Relaxed structures from a DFT study of interstitial O near the interface of SiO2 on Si0.75Ge0.25(001) strained to Si

They can include metastable forms and reference structures, such as a clean host or a free molecule. Learned potentials proposed many of the starting structures, and made any amorphous part.

A periodic cell (Ge20H6O70Si113, charge +1, net moment 1 μB), relaxed in r2SCAN:
209
Lattice="10.8886 0 0 0 10.8886 0 0.5327 0.1803 30.2467" pbc="T T T"
O 2.752 8.239 0.105
O 8.299 2.75 0.219
Si 4.387 4.143 0.616
Si 1.62 7.13 0.56
Si 3.889 9.346 0.562
Si 1.261 1.3 0.689
Si 7.228 1.601 0.723
Si 7.434 7.405 0.726
Si 9.121 9.137 0.717
Si 9.424 3.815 0.79
Si 2.795 5.449 1.833
Si 8.311 5.559 1.944
Si 0.072 8.234 1.949
Si 5.521 8.22 1.856
Si 2.808 0.059 1.951
Si 5.666 2.8 2.041
Si 10.924 2.662 2.14
Si 8.271 10.891 2.06
Si 4.195 6.807 3.234
Si 4.182 1.44 3.297
Si 1.474 4.116 3.307
Si 1.46 9.568 3.323
Si 6.749 9.605 3.287
Si 6.991 4.188 3.368
Si 9.677 6.851 3.358
Si 9.598 1.335 3.467
Si 8.168 8.251 4.566
Si 2.854 2.792 4.706
Ge 5.541 5.487 4.742
Si 2.87 8.192 4.657
Ge 5.476 0.063 4.761
Si 8.304 2.804 4.762
Ge 0.126 5.464 4.77
Ge 0.118 10.88 4.789
Si 9.352 9.703 5.954
Ge 1.524 1.397 6.145
Ge 6.865 1.498 6.133
Si 4.202 4.093 6.138
Ge 1.612 6.794 6.144
Ge 6.979 6.873 6.13
Si 4.173 9.511 6.126
Si 9.677 4.073 6.172
O 9.985 8.627 6.984
Si 8.205 0.12 7.507
Si 8.347 5.449 7.54
Si 5.563 8.203 7.531
Si 2.864 10.87 7.539
Si 0.142 2.734 7.566
Si 5.531 2.799 7.563
Si 2.918 5.42 7.568
Si 0.322 7.92 7.776
Si 4.221 1.36 8.875
Si 9.658 1.36 8.9
Si 1.56 4.032 8.914
Si 6.988 4.085 8.899
Si 4.254 6.818 8.923
Si 6.972 9.523 8.87
Si 9.732 6.637 9.029
Si 1.581 9.492 8.956
Si 8.357 8.138 10.224
Si 2.923 2.704 10.301
Si 8.332 2.728 10.31
Ge 5.618 5.429 10.318
Si 2.927 8.173 10.342
Ge 11.018 10.838 10.298
Ge 5.57 10.878 10.279
Ge 11.068 5.279 10.401
Ge 1.561 1.338 11.696
Ge 6.924 1.393 11.712
Si 4.261 4.047 11.71
Ge 1.566 6.757 11.716
Ge 7.03 6.819 11.713
Si 9.637 9.448 11.66
Si 4.234 9.544 11.727
Si 9.684 3.978 11.788
Si 10.975 8.079 13.035
Si 5.613 8.209 13.044
Si 8.259 10.797 13.003
Si 11.078 2.652 13.122
Si 2.96 5.4 13.112
Si 8.373 5.408 13.133
Si 5.576 2.762 13.186
Si 2.895 10.879 13.163
Si 9.636 1.231 14.297
Si 1.462 9.399 14.342
Si 1.597 4.024 14.446
Si 4.316 6.854 14.407
Si 7.013 4.111 14.536
Si 9.689 6.776 14.531
Si 6.931 9.506 14.462
Si 4.222 1.401 14.581
Si 10.939 10.708 15.632
Si 8.416 2.624 15.734
Si 2.846 8.128 15.729
Si 8.318 8.199 15.842
Ge 11.132 5.387 15.853
Ge 5.812 5.718 15.886
Ge 5.621 10.901 15.927
Si 3.069 2.949 15.986
O 1.107 0.882 16.298
Si 10.116 3.594 17.016
Si 4.245 4.582 17.126
Si 3.991 9.601 17.103
Si 9.46 9.732 17.148
Si 7.336 1.142 17.188
Si 1.85 6.557 17.165
Si 0.847 1.977 17.469
O 2.358 2.59 17.478
Ge 6.976 7.167 17.534
O 3.061 5.583 17.685
O 8.405 10.883 17.679
H 3.054 10.527 17.798
O 5.054 3.96 18.389
H 9.679 3.962 18.374
O 6.839 1.994 18.483
O 1.137 7.206 18.473
O 10.019 8.946 18.471
Si 5.364 8.562 18.63
O 0.341 1.16 18.768
Si 6.36 3.392 19.147
O 7.586 4.462 19.172
O 9.629 6.394 19.221
Si 10.666 7.653 19.219
Si 8.046 6.014 19.409
O 5.95 9.86 19.466
O 4.755 7.535 19.76
Si 10.947 1.223 20.36
O 5.889 3.1 20.646
O 9.355 1.173 20.715
O 11.068 8.124 20.71
O 0.7 2.604 20.863
O 4.661 0.797 21.033
O 7.76 6.339 20.983
Si 5.652 10.414 20.969
O 0.726 10.771 20.995
O 3.284 2.994 21.223
Si 4.558 7.674 21.371
Si 4.73 2.353 21.484
O 1.595 4.975 21.618
Si 10.953 9.441 21.648
O 7.056 10.896 21.58
O 3.031 7.284 21.721
Si 8.611 0.262 21.846
Si 1.8 3.356 21.772
O 4.943 9.199 21.783
O 9.371 9.721 21.887
O 5.511 6.662 22.18
Si 7.011 6.122 22.412
Si 2.326 6.082 22.546
O 6.999 4.565 22.875
O 5.202 2.547 23.022
O 0.795 9.173 23.054
O 8.748 1 23.27
O 1.538 2.82 23.27
O 3.477 5.262 23.337
O 7.671 7.002 23.6
O 1.335 6.689 23.663
Si 6.208 3.522 23.843
H 1.993 3.224 24.016
Si 0.653 8.048 24.202
O 10.002 7.729 24.478
Si 8.09 1.227 24.719
O 7.21 2.584 24.692
O 5.348 4.399 24.901
Si 3.92 5.141 24.875
Si 8.557 7.235 24.931
O 7.184 10.817 25.119
O 2.752 4.215 25.528
O 4.024 6.596 25.56
O 1.322 8.576 25.558
O 8.669 5.822 25.734
O 9.313 1.44 25.756
O 7.951 8.389 25.906
O 5.429 8.853 25.92
H 2.776 10.603 26.025
Si 6.873 9.58 26.126
O 0.737 2.725 26.371
Si 4.532 7.696 26.635
Si 2.123 9.451 26.653
Si 2.013 3.602 26.823
Si 10.141 2.262 26.861
O 9.334 3.631 27.21
Si 8.934 5.206 27.205
O 3.251 8.446 27.286
O 3.077 2.655 27.585
O 5.241 4.208 27.646
O 6.901 10.222 27.625
O 1.607 4.837 27.776
O 5.397 6.884 27.754
O 1.095 9.996 27.786
O 5.354 1.503 27.936
O 10.144 6.067 27.893
O 10.346 1.233 28.107
O 7.579 5.373 28.066
Si 4.537 2.865 28.234
Si 5.996 5.489 28.318
Si 6.123 0.28 28.677
Si 0.548 5.574 28.739
Si 11.008 10.802 28.787
O 9.893 9.777 29.388
O 1.336 6.776 29.485
H 7.714 7.341 29.535
O 5.052 10.253 29.487
O 7.183 0.972 29.681
O 4.404 3.146 29.831
O 10.894 4.493 29.806
H 2.331 2.409 29.941
O 5.736 5.411 29.929
O 0.92 0.362 30.12

A periodic cell (Ge20H6O70Si113, charge -2), relaxed in r2SCAN:
209
Lattice="10.8886 0 0 0 10.8886 0 0.5327 0.1803 30.2467" pbc="T T T"
O 2.826 8.201 0.137
O 8.332 2.707 0.233
Si 4.431 4.114 0.647
Si 1.673 7.098 0.592
Si 3.943 9.325 0.634
Si 1.297 1.303 0.71
Si 7.464 7.395 0.749
Si 7.26 1.567 0.781
Si 9.442 3.782 0.837
Si 9.153 9.121 0.751
Si 2.835 5.413 1.833
Si 0.105 8.201 1.941
Si 5.596 8.215 1.942
Si 2.842 0.061 1.963
Si 8.317 5.529 1.952
Si 5.704 2.777 2.073
Si 8.314 10.866 2.118
Si 0.042 2.601 2.176
Si 4.215 6.784 3.249
Si 4.232 1.406 3.342
Si 1.516 4.066 3.291
Si 1.48 9.554 3.305
Si 7.05 4.137 3.417
Si 9.709 6.806 3.35
Si 6.867 9.558 3.42
Si 9.593 1.329 3.564
Si 2.892 8.205 4.63
Si 2.87 2.753 4.719
Ge 0.16 5.415 4.709
Ge 5.539 5.431 4.714
Si 8.302 8.168 4.715
Ge 5.551 0.048 4.816
Ge 0.109 10.788 4.796
Si 8.453 2.902 4.889
Ge 1.549 1.287 6.115
Si 4.211 4.072 6.149
Ge 6.916 6.828 6.141
Ge 1.574 6.851 6.084
Si 4.183 9.503 6.136
Ge 6.998 1.472 6.155
Si 9.615 9.462 6.195
Si 9.919 4.216 6.462
Si 5.545 2.732 7.548
Si 8.23 5.438 7.547
Si 2.909 5.456 7.514
Si 11.002 8.123 7.527
Si 5.532 8.181 7.531
Si 2.874 10.842 7.545
Si 8.259 10.857 7.537
Si 11 2.449 7.562
O 10.979 5.082 7.555
Si 1.217 4.235 8.613
Si 4.127 1.429 8.892
Si 6.912 4.074 8.914
Si 4.21 6.81 8.917
Si 9.619 6.786 8.898
Si 1.464 9.495 8.884
Si 6.876 9.539 8.896
Si 9.6 1.256 8.964
Si 2.761 2.889 10.157
Si 8.278 8.188 10.22
Si 8.298 2.736 10.287
Ge 5.547 5.415 10.326
Ge 10.97 5.413 10.334
Si 2.836 8.177 10.275
Ge 11.002 10.818 10.346
Ge 5.482 10.932 10.256
Ge 1.557 1.42 11.632
Ge 6.877 1.412 11.7
Si 4.17 4.023 11.685
Si 9.635 4.055 11.733
Ge 1.506 6.78 11.705
Ge 6.967 6.833 11.694
Si 9.58 9.454 11.681
Si 4.145 9.565 11.676
Si 11.034 2.701 13.048
Si 10.928 8.092 13.034
Si 5.539 8.232 12.994
Si 8.214 10.828 12.998
Si 2.91 5.412 13.08
Si 8.308 5.424 13.11
Si 2.835 10.918 13.116
Si 5.522 2.784 13.163
Si 9.597 1.289 14.265
Si 1.406 9.441 14.318
Si 1.537 4.049 14.418
Si 4.253 6.883 14.375
Si 6.861 9.525 14.429
Si 6.958 4.127 14.518
Si 9.633 6.784 14.511
Si 4.171 1.415 14.556
Si 10.885 10.749 15.596
Si 8.366 2.653 15.718
Si 2.788 8.159 15.703
Ge 11.075 5.402 15.834
Ge 5.75 5.736 15.85
Si 8.261 8.219 15.804
Si 3.016 2.969 15.947
Ge 5.564 10.916 15.91
O 1.064 0.875 16.325
Si 10.067 3.611 17.005
Si 4.189 4.603 17.088
Si 1.802 6.572 17.124
Si 3.945 9.606 17.102
Si 9.402 9.755 17.099
Si 7.287 1.159 17.155
Si 0.807 2.008 17.449
O 2.317 2.616 17.462
Ge 6.925 7.179 17.496
O 3.01 5.603 17.674
O 8.355 10.902 17.674
H 3.026 10.519 17.84
O 4.995 3.978 18.369
H 9.651 3.959 18.378
O 9.973 8.971 18.437
O 6.789 2.006 18.471
O 1.097 7.22 18.451
Si 5.334 8.559 18.608
O 11.208 1.214 18.782
Si 6.304 3.409 19.109
O 7.531 4.478 19.166
O 9.582 6.415 19.203
Si 10.619 7.673 19.167
Si 7.993 6.037 19.37
O 5.931 9.848 19.473
O 4.753 7.534 19.774
Si 10.913 1.239 20.357
O 5.837 3.12 20.62
O 9.321 1.176 20.721
O 11.028 8.134 20.671
O 0.652 2.604 20.925
O 4.644 0.793 21.033
O 7.736 6.342 20.969
Si 5.633 10.408 20.962
O 0.692 10.781 20.983
O 3.247 2.967 21.254
Si 4.56 7.674 21.375
Si 4.712 2.351 21.473
O 1.587 4.971 21.629
Si 10.927 9.438 21.615
O 7.03 10.893 21.593
O 3.033 7.277 21.734
Si 8.588 0.257 21.846
Si 1.773 3.351 21.803
O 4.925 9.202 21.796
O 9.349 9.716 21.884
O 5.513 6.675 22.21
Si 7.015 6.12 22.403
Si 2.323 6.077 22.551
O 6.998 4.559 22.865
O 5.207 2.54 23.008
O 0.794 9.166 23.01
O 8.738 0.983 23.275
O 1.516 2.845 23.314
O 3.467 5.253 23.347
O 7.704 6.978 23.595
O 1.321 6.686 23.655
Si 6.21 3.514 23.832
H 1.973 3.259 24.054
Si 0.664 8.065 24.181
O 10.013 7.773 24.479
Si 8.095 1.217 24.731
O 7.209 2.572 24.682
O 5.351 4.389 24.888
Si 3.923 5.133 24.884
Si 8.582 7.23 24.932
O 7.194 10.807 25.141
O 2.759 4.21 25.54
O 1.377 8.603 25.504
O 4.041 6.593 25.551
O 9.333 1.445 25.742
O 8.74 5.822 25.727
O 7.953 8.372 25.902
O 5.44 8.841 25.949
H 2.828 10.595 26.067
Si 6.885 9.568 26.158
O 0.773 2.695 26.374
Si 4.546 7.672 26.656
Si 2.143 9.441 26.66
Si 2.047 3.571 26.849
Si 10.17 2.247 26.867
O 9.367 3.624 27.188
Si 8.986 5.204 27.21
O 3.25 8.412 27.286
O 3.136 2.623 27.563
O 5.3 4.164 27.635
O 6.938 10.2 27.648
O 5.408 6.838 27.749
O 1.069 9.968 27.743
O 1.635 4.791 27.805
O 10.204 6.045 27.894
O 5.388 1.457 27.956
O 7.613 5.377 28.028
O 10.36 1.21 28.093
Si 4.587 2.83 28.251
Si 6.034 5.451 28.328
Si 6.162 0.247 28.732
Si 0.587 5.543 28.785
Si 11.034 10.788 28.798
O 9.919 9.787 29.409
O 1.4 6.746 29.484
O 5.103 10.201 29.518
H 7.701 7.367 29.555
O 7.228 0.95 29.704
O 4.444 3.129 29.829
O 10.902 4.463 29.822
O 5.793 5.363 29.925
H 2.34 2.456 29.983
O 1.026 0.362 30.054

A periodic cell (Ge20H6O70Si113), relaxed in r2SCAN:
209
Lattice="10.8886 0 0 0 10.8886 0 0.5327 0.1803 30.2467" pbc="T T T"
O 2.836 8.227 0.134
O 8.346 2.732 0.237
Si 4.429 4.129 0.619
Si 1.681 7.127 0.573
Si 3.961 9.35 0.599
Si 1.31 1.331 0.683
Si 7.506 7.404 0.72
Si 9.187 9.129 0.728
Si 7.272 1.585 0.751
Si 9.454 3.809 0.823
Si 2.835 5.436 1.818
Si 2.859 0.087 1.933
Si 5.634 8.232 1.88
Si 5.71 2.796 2.045
Si 8.339 5.553 1.959
Si 0.129 8.228 1.953
Si 8.326 10.871 2.078
Si 0.072 2.651 2.156
Si 4.282 6.793 3.178
Si 4.237 1.437 3.312
Si 1.514 4.115 3.309
Si 1.512 9.595 3.302
Si 7.021 4.175 3.396
Si 9.725 6.833 3.361
Si 6.88 9.567 3.382
Si 9.643 1.317 3.493
Si 2.992 8.229 4.531
Si 2.89 2.799 4.692
Ge 5.543 5.47 4.733
Si 8.314 8.2 4.697
Ge 5.55 0.056 4.762
Si 8.347 2.789 4.775
Ge 0.166 5.465 4.766
Ge 0.161 10.863 4.804
Ge 1.683 6.918 5.978
Ge 1.534 1.44 6.134
Ge 6.951 6.856 6.143
Si 4.194 9.538 6.108
Si 9.62 9.528 6.143
Ge 6.954 1.439 6.17
Si 4.184 4.111 6.16
Si 9.677 4.099 6.19
Si 0.376 8.363 7.308
Si 2.909 0.061 7.493
Si 5.537 2.763 7.54
Si 8.216 5.371 7.532
Si 2.838 5.491 7.527
Si 5.54 8.206 7.516
Si 8.297 10.893 7.545
Si 11.011 2.74 7.558
O 10.698 7.171 8.255
Si 1.562 9.633 8.848
Si 4.2 1.41 8.874
Si 9.632 1.378 8.918
Si 6.898 4.047 8.922
Si 1.475 4.1 8.901
Si 4.194 6.842 8.899
Si 6.911 9.532 8.891
Si 9.463 6.539 9.099
Si 2.812 8.197 10.247
Si 2.857 2.749 10.261
Si 8.267 2.715 10.311
Ge 5.536 5.432 10.297
Si 8.235 8.145 10.265
Ge 5.498 10.89 10.269
Ge 10.988 10.856 10.282
Ge 10.924 5.247 10.421
Si 9.589 9.454 11.641
Ge 1.515 1.362 11.684
Ge 6.858 1.385 11.715
Si 4.186 4.06 11.703
Ge 1.463 6.773 11.653
Ge 6.93 6.802 11.736
Si 4.131 9.536 11.681
Si 9.599 3.939 11.829
Si 10.913 8.083 13.015
Si 5.512 8.212 13.02
Si 8.205 10.796 12.987
Si 11.02 2.634 13.128
Si 2.871 5.426 13.067
Si 8.297 5.399 13.136
Si 2.836 10.884 13.136
Si 5.508 2.767 13.168
Si 9.572 1.22 14.304
Si 1.396 9.407 14.325
Si 1.529 4.042 14.423
Si 4.229 6.861 14.391
Si 6.855 9.505 14.432
Si 6.936 4.109 14.535
Si 9.623 6.781 14.512
Si 4.159 1.401 14.566
Si 10.879 10.702 15.628
Si 8.347 2.625 15.723
Si 2.778 8.139 15.717
Ge 11.064 5.393 15.836
Si 8.252 8.207 15.812
Ge 5.737 5.726 15.866
Ge 5.559 10.901 15.91
Si 3.01 2.962 15.952
O 1.055 0.866 16.302
Si 10.054 3.593 16.995
Si 4.179 4.589 17.107
Si 1.786 6.56 17.142
Si 3.937 9.596 17.102
Si 9.393 9.731 17.132
Si 7.272 1.141 17.174
Si 0.794 1.985 17.446
O 2.3 2.606 17.449
Ge 6.922 7.168 17.507
O 2.993 5.585 17.675
O 8.342 10.885 17.675
H 3.01 10.523 17.809
O 4.986 3.961 18.374
H 9.63 3.952 18.361
O 6.77 1.991 18.474
O 1.081 7.214 18.455
O 9.943 8.942 18.462
Si 5.327 8.559 18.62
O 11.197 1.189 18.768
Si 6.295 3.395 19.125
O 7.524 4.462 19.15
O 9.579 6.386 19.202
Si 10.607 7.652 19.197
Si 7.992 6.013 19.381
O 5.919 9.854 19.462
O 4.749 7.526 19.767
Si 10.916 1.224 20.355
O 5.835 3.116 20.632
O 9.325 1.165 20.71
O 11.018 8.117 20.691
O 0.665 2.594 20.897
O 4.644 0.793 21.035
O 7.725 6.332 20.964
Si 5.631 10.408 20.964
O 0.696 10.763 20.972
O 3.248 2.969 21.263
Si 4.551 7.668 21.375
Si 4.708 2.347 21.489
O 1.577 4.966 21.63
Si 10.929 9.432 21.63
O 7.035 10.884 21.581
O 3.024 7.27 21.721
Si 8.59 0.257 21.846
Si 1.767 3.346 21.799
O 4.921 9.197 21.785
O 9.353 9.718 21.898
O 5.507 6.671 22.204
Si 7.007 6.116 22.406
Si 2.32 6.072 22.549
O 6.994 4.557 22.865
O 5.21 2.533 23.021
O 0.801 9.164 23.021
O 8.735 1.003 23.263
O 1.494 2.834 23.305
O 3.472 5.25 23.338
O 7.698 6.981 23.59
O 1.337 6.686 23.668
Si 6.211 3.514 23.839
H 1.95 3.247 24.046
Si 0.666 8.059 24.188
O 10.015 7.753 24.472
Si 8.104 1.232 24.724
O 7.215 2.584 24.695
O 5.351 4.392 24.894
Si 3.928 5.144 24.875
Si 8.579 7.229 24.924
O 7.208 10.817 25.134
O 2.76 4.233 25.544
O 4.053 6.605 25.54
O 1.353 8.601 25.528
O 9.342 1.457 25.738
O 8.719 5.822 25.729
O 7.961 8.376 25.897
O 5.449 8.861 25.937
H 2.835 10.595 26.021
Si 6.899 9.577 26.139
O 0.775 2.718 26.383
Si 4.556 7.689 26.637
Si 2.156 9.453 26.642
Si 2.052 3.592 26.845
Si 10.171 2.262 26.861
O 9.367 3.633 27.205
Si 8.982 5.211 27.206
O 3.264 8.429 27.278
O 3.137 2.641 27.567
O 5.302 4.188 27.638
O 6.954 10.209 27.637
O 5.42 6.865 27.743
O 1.651 4.809 27.821
O 1.123 10.009 27.759
O 5.407 1.482 27.936
O 10.203 6.06 27.886
O 10.363 1.225 28.096
O 7.621 5.388 28.054
Si 4.594 2.847 28.232
Si 6.037 5.478 28.316
Si 6.177 0.267 28.697
Si 0.592 5.574 28.767
Si 11.053 10.81 28.785
O 9.954 9.781 29.397
O 1.389 6.782 29.486
H 7.776 7.34 29.53
O 5.11 10.236 29.498
O 7.236 0.965 29.692
O 4.46 3.129 29.824
O 10.912 4.511 29.833
H 2.348 2.472 29.946
O 5.777 5.398 29.922
O 0.994 0.39 30.086

A periodic cell (Ge20H6O70Si113), relaxed in HSE06:
209
Lattice="10.8886 0 0 0 10.8886 0 0.5327 0.1803 30.2467" pbc="T T T"
O 2.768 8.224 0.131
O 8.298 2.746 0.248
Si 4.401 4.146 0.643
Si 1.639 7.116 0.596
Si 3.898 9.333 0.6
Si 1.275 1.289 0.717
Si 7.232 1.595 0.756
Si 9.424 3.807 0.825
Si 7.454 7.404 0.77
Si 9.141 9.134 0.754
Si 2.812 5.445 1.857
Si 5.535 8.214 1.882
Si 2.809 0.04 1.975
Si 8.319 5.55 1.973
Si 0.086 8.22 1.968
Si 5.67 2.792 2.058
Si 8.277 10.885 2.08
Si 0.04 2.649 2.154
Si 4.183 1.433 3.316
Si 1.484 4.105 3.321
Si 4.207 6.802 3.262
Si 6.757 9.601 3.31
Si 6.994 4.179 3.393
Si 9.685 6.845 3.378
Si 1.466 9.554 3.35
Si 9.602 1.328 3.489
Si 8.179 8.243 4.573
Si 2.86 2.785 4.713
Si 2.881 8.186 4.665
Ge 5.48 0.055 4.771
Si 8.312 2.795 4.769
Ge 0.133 5.45 4.776
Ge 5.547 5.476 4.756
Ge 0.125 10.873 4.798
Si 9.354 9.7 5.963
Ge 6.868 1.495 6.143
Ge 1.616 6.79 6.148
Ge 6.985 6.871 6.143
Si 4.174 9.507 6.142
Ge 1.528 1.396 6.16
Si 4.2 4.087 6.154
Si 9.678 4.066 6.184
O 9.989 8.626 6.991
Si 8.208 0.113 7.51
Si 8.351 5.443 7.534
Si 5.567 8.198 7.527
Si 2.867 10.864 7.537
Si 0.143 2.73 7.562
Si 5.532 2.794 7.564
Si 2.917 5.417 7.571
Si 0.326 7.917 7.775
Si 4.221 1.357 8.876
Si 9.656 1.361 8.901
Si 1.555 4.032 8.915
Si 6.988 4.084 8.897
Si 4.251 6.821 8.923
Si 6.97 9.521 8.874
Si 9.73 6.639 9.024
Si 1.579 9.491 8.956
Si 8.357 8.135 10.21
Si 2.922 2.702 10.283
Si 8.331 2.728 10.296
Ge 5.616 5.426 10.301
Si 2.927 8.173 10.331
Ge 11.015 10.835 10.285
Ge 5.569 10.875 10.269
Ge 11.065 5.277 10.39
Si 9.629 9.449 11.649
Ge 1.556 1.341 11.684
Ge 6.92 1.396 11.706
Si 4.253 4.048 11.695
Ge 1.558 6.763 11.707
Ge 7.022 6.822 11.699
Si 4.224 9.548 11.719
Si 9.675 3.982 11.777
Si 10.967 8.086 13.018
Si 5.604 8.21 13.019
Si 8.256 10.796 12.986
Si 11.071 2.655 13.093
Si 2.956 5.401 13.089
Si 8.364 5.409 13.11
Si 2.888 10.88 13.144
Si 5.564 2.764 13.165
Si 9.636 1.235 14.275
Si 1.453 9.407 14.329
Si 1.587 4.027 14.416
Si 4.307 6.859 14.384
Si 6.917 9.507 14.438
Si 7.001 4.115 14.509
Si 9.674 6.783 14.504
Si 4.208 1.404 14.563
Si 10.926 10.713 15.611
Si 8.403 2.625 15.691
Si 2.839 8.13 15.704
Ge 11.122 5.392 15.809
Si 8.295 8.195 15.813
Ge 5.801 5.72 15.858
Ge 5.61 10.901 15.9
Si 3.048 2.951 15.955
O 1.086 0.859 16.326
Si 10.1 3.601 16.965
Si 7.327 1.148 17.149
Si 4.228 4.583 17.089
Si 1.838 6.554 17.127
Si 3.987 9.596 17.085
Si 9.436 9.73 17.104
O 2.337 2.601 17.447
Si 0.829 1.994 17.45
Ge 6.96 7.165 17.516
O 8.392 10.887 17.643
O 3.047 5.584 17.654
H 3.054 10.521 17.782
H 9.652 3.982 18.316
O 6.833 2.008 18.442
O 5.045 3.964 18.352
O 1.116 7.199 18.434
O 10.001 8.939 18.422
Si 5.355 8.561 18.618
O 11.213 1.231 18.783
Si 6.344 3.395 19.111
O 7.568 4.465 19.163
O 9.614 6.402 19.214
Si 10.651 7.658 19.177
Si 8.034 6.014 19.396
O 5.938 9.856 19.461
O 4.757 7.542 19.763
Si 10.932 1.252 20.368
O 5.861 3.096 20.606
O 9.344 1.196 20.734
O 11.065 8.146 20.66
O 0.681 2.616 20.914
O 4.652 0.793 21.022
O 7.761 6.324 20.977
Si 5.645 10.415 20.957
O 0.71 10.789 20.974
O 3.269 2.985 21.233
Si 4.568 7.681 21.369
Si 4.721 2.349 21.462
O 1.601 4.977 21.648
Si 10.94 9.45 21.607
O 7.047 10.899 21.565
O 3.047 7.279 21.726
Si 8.601 0.259 21.839
Si 1.799 3.359 21.801
O 4.938 9.207 21.781
O 9.359 9.72 21.844
O 5.533 6.689 22.188
Si 7.024 6.125 22.41
Si 2.334 6.093 22.56
O 6.984 4.571 22.877
O 5.21 2.543 22.993
O 0.775 9.18 23.014
O 8.739 0.956 23.28
O 1.556 2.828 23.302
O 3.477 5.279 23.361
O 7.71 6.985 23.598
O 1.338 6.717 23.659
Si 6.2 3.513 23.83
H 1.989 3.254 24.047
Si 0.657 8.081 24.185
O 10.016 7.759 24.497
Si 8.089 1.22 24.724
O 7.209 2.573 24.664
O 5.331 4.361 24.899
Si 3.92 5.132 24.895
Si 8.575 7.244 24.939
O 7.18 10.825 25.153
O 2.739 4.225 25.545
O 1.35 8.639 25.512
O 4.055 6.581 25.578
O 9.317 1.462 25.743
O 8.704 5.842 25.751
O 7.947 8.396 25.898
O 5.432 8.847 25.953
H 2.813 10.625 26.08
Si 6.871 9.582 26.153
O 0.746 2.718 26.395
Si 4.536 7.685 26.659
Si 2.131 9.463 26.659
Si 2.018 3.6 26.847
Si 10.143 2.26 26.868
O 9.342 3.635 27.207
Si 8.953 5.212 27.22
O 3.237 8.427 27.277
O 3.098 2.664 27.591
O 6.897 10.22 27.649
O 5.271 4.196 27.662
O 1.605 4.822 27.805
O 5.391 6.872 27.778
O 1.079 9.985 27.775
O 10.162 6.058 27.917
O 5.352 1.495 27.974
O 10.333 1.21 28.092
O 7.588 5.386 28.06
Si 4.552 2.866 28.259
Si 6.01 5.482 28.34
Si 6.127 0.274 28.716
Si 0.556 5.561 28.779
Si 11.011 10.796 28.794
O 9.913 9.774 29.42
O 1.355 6.75 29.52
O 5.065 10.243 29.523
H 7.74 7.334 29.579
O 7.189 0.97 29.705
O 4.405 3.166 29.844
O 10.887 4.485 29.833
O 5.76 5.4 29.945
H 2.382 2.405 29.997
O 0.946 0.383 30.093
